Simulation summary

Compound; Space group; Case; Theory; Remark; Result
TaScMg2O6; R3, no. 146; +0.75% biaxial strain parallel to (0001); PBEsol; -; "lowest optical phonon at the zone centre (negative if imaginary) 189.2 cm⁻¹; mean electronic relative permittivity 4.367; long-wavelength refractive index (mean over directions) 2.090; birefringence (extraordinary less ordinary index) -0.039"
KC2O2; C2/m, no. 12; cell parameters taken from RbC2O2; r²SCAN; "doubtful: it relaxed to a cell whose proportions differ from the given one's by over 8%; without LO-TO splitting"; highest zone-center phonon 1783 cm⁻¹
SrBaCs2AsSb; Pmm2, no. 25; -; PBEsol0; -; computed band gap 2.05 eV
In2YNaBr6; R3, no. 146; +1.8% [0001]/[11-20] shear strain; PBEsol; -; "energy relative to the unstrained cell 0.213 meV/atom; shear stress 0.113 GPa"
Al2KF7; Cmmm, no. 65; -; r²SCAN+D3(BJ)-ATM; doubtful; hole mass (harmonic mean over directions) 3.883 m_e
Sn2CuBaGe; I4mm, no. 107; -; SevenNet-0 (machine-learned potential); -; volume 25.4 Å³ per atom
Nb2ZrHfGe2; I4mm, no. 107; -; HSE06; -; volume 18.3 Å³ per atom
Sn2VS2Se4; P3m1, no. 156; -; PBEsol; -; magnetic moment 0.12 μB per atom
Ba4LiZn; P4/mmm; -; r²SCAN; -; phonon-limited resistivity at 300 K 89.8 μΩ cm
IrMo; P4/mmm, no. 123; -; PBEsol; -; "density of states within about 0.2 eV of the Fermi level 0.513 states/eV per atom; mean Fermi velocity 7.426 10⁵ m/s; shear modulus (Hill average) 194.9 GPa; Young's modulus (Hill average) 491.6 GPa; elastic constant C11 681.3 GPa; elastic constant C12 99.95 GPa"
ordered In0.25Al0.75N; P3m1, no. 156; at a pressure of 4 GPa; GW (G0W0 from r²SCAN); -; computed band gap 2.92 eV
Bi2AuGa; R3m, no. 160; -; optB88-vdW; -; "density of states within about 0.2 eV of the Fermi level 0.565 states/eV per atom; mean Fermi velocity 5.603 10⁵ m/s"
ZrRb2ClI3Br2; Cm, no. 8; +1% uniaxial deformation along [001]; LDA; -; computed band gap 1.69 eV
TiAs2O6F2; P-3m1, no. 164; cell parameters taken from HfAs2O6F2; HSE06+D3; -; computed smallest direct gap 3.991 eV
TaZrCo4Si4; Cmmm, no. 65; +1.6% biaxial strain parallel to (001); HSE06; -; computed band gap 0.00 eV
ZrNbSb; I4/mmm; -2% biaxial strain in the (100) plane; r²SCAN; -; "lattice constant c 14.69 Å; density 8.072 g/cm³; mean distance to the nearest neighbour 2.890 Å; shortest distance from Sb to its first shell of neighbours 2.872 Å; longest distance from Sb to its first shell of neighbours 2.951 Å; strain normal to the (100) plane 3.033 %"
CdHgZnTe3; P3m1; -; HSE06; -; computed smallest direct gap 0.957 eV
Cu4Ti3; I4/mmm, no. 139; uniaxially strained by +1% along [001], zero transverse strain; r²SCAN; -; lowest optical phonon at the zone centre (negative if imaginary) 115.3 cm⁻¹
Rb4SSe; P4/mmm; +1% biaxial strain in the (001) plane; GAM; -; static dielectric constant 6.5
P2Te2SeS; P-1; -; EV93; doubtful; electron effective mass 0.41 electron masses
SnTiS2Se2; Pm, no. 6; at a pressure of 6 GPa; rVV10; -; volume 20.9 Å³ per atom
ZnBa2SeO6; Fm-3m, no. 225; -; HSE06; -; "density 6.786 g/cm³; mean distance to the nearest neighbour 2.051 Å; lattice constant a 7.959 Å; mean distance from the Zn site to its 6 nearest neighbours 2.163 Å"
stannite CZGSe; -; -2% biaxial strain parallel to (001); r²SCAN; without LO-TO splitting; highest zone-center phonon 272 cm⁻¹
LiRuSb2O6; R3; on the lattice of LiRuBi2O6; HSE06; doubtful: a missing or small moment may come from starting with too little spin, or none; computed band gap 0.00 eV